Q: What does HSE06 give for an In atom (bonded to 4 O at 2.12 to 2.16 Å and 1 S at 2.48 Å; bonded to the added S; 0.8 Å into the amorphous InGaZnO4 from the interface) at an O vacancy with added S (charge 0; 1.5 Å into the amorphous InGaZnO4 from the interface) in a stack of a-SiO2/a-InGaZnO4 stack (remark: one small model of the interface)?
A: The ground-state IAO charge of In is 1.13 e.